Simulation summary

Formula & Symmetry & System & Theory & Result \\
\hline
Al4MgSr & P6/mmm & - & HSE06 hybrid DFT & calculated band-gap energy 0.0 eV \\
TlWOBr4 & C2/m & neutral bromine vacancy defect (site 1 of 2), 28-atom host supercell & r2SCAN+rVV10 & density of states within about 0.4 eV of the Fermi energy 0.578 states/eV per atom \\